Task: estimate the G0W0@ωB97X-D3(BJ)//ωB97X-D3(BJ) result for gaseous TeO2(OH) (name: hydroxodioxotellurium) (remark: not checked against measurements).
Answer: vertical ionization energy from occupied level 7 (counted from the HOMO, degenerate levels as one) 13.3 eV, vertical ionization energy from occupied level 8 (counted from the HOMO, degenerate levels as one) 14.6 eV, vertical ionization energy from occupied level 9 (counted from the HOMO, degenerate levels as one) 14.8 eV, vertical ionization energy from occupied level 10 (counted from the HOMO, degenerate levels as one) 15.1 eV, vertical ionization energy from occupied level 11 (counted from the HOMO, degenerate levels as one) 15.5 eV and vertical ionization energy from occupied level 12 (counted from the HOMO, degenerate levels as one) 17.2 eV

Q: What does G0W0@ωB97X-D3(BJ)//ωB97X-D3(BJ) give for gaseous ZrF(OH) (name: fluoro(hydroxo)zirconium) (remark: not checked against measurements; a ground state's spin is unsure)?
A: The vertical ionization energy from occupied level 7 (counted from the HOMO, degenerate levels as one) is 29.9 eV, the vertical ionization energy from occupied level 8 (counted from the HOMO, degenerate levels as one) is 34.0 eV, the vertical ionization energy from occupied level 9 (counted from the HOMO, degenerate levels as one) is 36.5 eV, the vertical ionization energy from occupied level 10 (counted from the HOMO, degenerate levels as one) is 37.7 eV and the vertical ionization energy from occupied level 11 (counted from the HOMO, degenerate levels as one) is 38.3 eV.

Q: What does G0W0@ωB97X-D3(BJ)//ωB97X-D3(BJ) give for gaseous Si(NMe2)(OMe)2 (name: (dimethylamido)dimethoxosilicon) (remark: not checked against measurements)?
A: The vertical ionization energy from occupied level 7 (counted from the HOMO, degenerate levels as one) is 12.0 eV, the vertical ionization energy from occupied level 8 (counted from the HOMO, degenerate levels as one) is 12.2 eV, the vertical ionization energy from occupied level 9 (counted from the HOMO, degenerate levels as one) is 13.1 eV, the vertical ionization energy from occupied level 10 (counted from the HOMO, degenerate levels as one) is 13.2 eV, the vertical ionization energy from occupied level 11 (counted from the HOMO, degenerate levels as one) is 13.9 eV and the vertical ionization energy from occupied level 12 (counted from the HOMO, degenerate levels as one) is 14.9 eV.

Q: What does G0W0@ωB97X-D3(BJ)//ωB97X-D3(BJ) give for gaseous Mo(PF3)4 (name: tetrakis(trifluorophosphine)molybdenum) (remark: not checked against measurements)?
A: The vertical ionization energy from occupied level 7 (counted from the HOMO, degenerate levels as one) is 15.9 eV, the vertical ionization energy from occupied level 8 (counted from the HOMO, degenerate levels as one) is 16.5 eV, the vertical ionization energy from occupied level 9 (counted from the HOMO, degenerate levels as one) is 17.1 eV, the vertical ionization energy from occupied level 10 (counted from the HOMO, degenerate levels as one) is 17.6 eV, the vertical ionization energy from occupied level 11 (counted from the HOMO, degenerate levels as one) is 18.2 eV and the vertical ionization energy from occupied level 12 (counted from the HOMO, degenerate levels as one) is 19.0 eV.

Task: estimate the G0W0@ωB97X-D3(BJ)//ωB97X-D3(BJ) result for gaseous Zn(CF3) (name: (trifluoromethyl)zinc) (remark: not checked against measurements).
Answer: vertical ionization energy from occupied level 7 (counted from the HOMO, degenerate levels as one) 17.5 eV, vertical ionization energy from occupied level 8 (counted from the HOMO, degenerate levels as one) 17.9 eV, vertical ionization energy from occupied level 9 (counted from the HOMO, degenerate levels as one) 18.8 eV, vertical ionization energy from occupied level 10 (counted from the HOMO, degenerate levels as one) 19.2 eV, vertical ionization energy from occupied level 11 (counted from the HOMO, degenerate levels as one) 19.5 eV and vertical ionization energy from occupied level 12 (counted from the HOMO, degenerate levels as one) 22.8 eV

Q: What does G0W0@ωB97X-D3(BJ)//ωB97X-D3(BJ) give for gaseous AlH(NMe2) (name: (dimethylamido)hydridoaluminium) (remark: not checked against measurements)?
A: The vertical ionization energy from occupied level 7 (counted from the HOMO, degenerate levels as one) is 13.4 eV, the vertical ionization energy from occupied level 8 (counted from the HOMO, degenerate levels as one) is 13.9 eV, the vertical ionization energy from occupied level 9 (counted from the HOMO, degenerate levels as one) is 15.2 eV, the vertical ionization energy from occupied level 10 (counted from the HOMO, degenerate levels as one) is 15.6 eV, the vertical ionization energy from occupied level 11 (counted from the HOMO, degenerate levels as one) is 16.3 eV and the vertical ionization energy from occupied level 12 (counted from the HOMO, degenerate levels as one) is 20.3 eV.

Task: estimate the G0W0@ωB97X-D3(BJ)//ωB97X-D3(BJ) result for gaseous SH(NEt2) (name: (diethylamido)hydridosulfur).
Answer: vertical ionization energy from occupied level 7 (counted from the HOMO, degenerate levels as one) 13.6 eV, vertical ionization energy from occupied level 8 (counted from the HOMO, degenerate levels as one) 14.4 eV, vertical ionization energy from occupied level 9 (counted from the HOMO, degenerate levels as one) 15.4 eV, vertical ionization energy from occupied level 10 (counted from the HOMO, degenerate levels as one) 15.4 eV, vertical ionization energy from occupied level 11 (counted from the HOMO, degenerate levels as one) 16.3 eV and vertical ionization energy from occupied level 12 (counted from the HOMO, degenerate levels as one) 16.4 eV

Task: estimate the G0W0@ωB97X-D3(BJ)//ωB97X-D3(BJ) result for gaseous PtMe2(cod) (name: (1,5-cyclooctadiene)dimethylplatinum) (remark: not checked against measurements).
Answer: vertical ionization energy from occupied level 7 (counted from the HOMO, degenerate levels as one) 11.7 eV, vertical ionization energy from occupied level 8 (counted from the HOMO, degenerate levels as one) 12.3 eV, vertical ionization energy from occupied level 9 (counted from the HOMO, degenerate levels as one) 12.6 eV, vertical ionization energy from occupied level 10 (counted from the HOMO, degenerate levels as one) 12.9 eV, vertical ionization energy from occupied level 11 (counted from the HOMO, degenerate levels as one) 13.1 eV and vertical ionization energy from occupied level 12 (counted from the HOMO, degenerate levels as one) 13.2 eV

Q: What does G0W0@ωB97X-D3(BJ)//ωB97X-D3(BJ) give for gaseous BMe2(OtBu) (name: (tert-butoxy)dimethylborane)?
A: The vertical ionization energy from occupied level 7 (counted from the HOMO, degenerate levels as one) is 14.1 eV, the vertical ionization energy from occupied level 8 (counted from the HOMO, degenerate levels as one) is 14.5 eV, the vertical ionization energy from occupied level 9 (counted from the HOMO, degenerate levels as one) is 14.9 eV, the vertical ionization energy from occupied level 10 (counted from the HOMO, degenerate levels as one) is 15.7 eV, the vertical ionization energy from occupied level 11 (counted from the HOMO, degenerate levels as one) is 16.7 eV and the vertical ionization energy from occupied level 12 (counted from the HOMO, degenerate levels as one) is 19.4 eV.

Q: What does G0W0@ωB97X-D3(BJ)//ωB97X-D3(BJ) give for gaseous B(allyl)Cl2 (name: (allyl)dichloroborane)?
A: The vertical ionization energy from occupied level 7 (counted from the HOMO, degenerate levels as one) is 14.0 eV, the vertical ionization energy from occupied level 8 (counted from the HOMO, degenerate levels as one) is 14.3 eV, the vertical ionization energy from occupied level 9 (counted from the HOMO, degenerate levels as one) is 14.8 eV, the vertical ionization energy from occupied level 10 (counted from the HOMO, degenerate levels as one) is 15.5 eV, the vertical ionization energy from occupied level 11 (counted from the HOMO, degenerate levels as one) is 16.3 eV and the vertical ionization energy from occupied level 12 (counted from the HOMO, degenerate levels as one) is 17.2 eV.

Q: What does G0W0@ωB97X-D3(BJ)//ωB97X-D3(BJ) give for gaseous FeS2 (name: iron disulfide) (remark: not checked against measurements; a ground state's spin is unsure; spin-contaminated)?
A: The vertical ionization energy from occupied level 7 (counted from the HOMO, degenerate levels as one) is 11.5 eV, the vertical ionization energy from occupied level 8 (counted from the HOMO, degenerate levels as one) is 12.4 eV, the vertical ionization energy from occupied level 9 (counted from the HOMO, degenerate levels as one) is 12.4 eV, the vertical ionization energy from occupied level 10 (counted from the HOMO, degenerate levels as one) is 13.4 eV, the vertical ionization energy from occupied level 11 (counted from the HOMO, degenerate levels as one) is 13.8 eV and the vertical ionization energy from occupied level 12 (counted from the HOMO, degenerate levels as one) is 14.2 eV.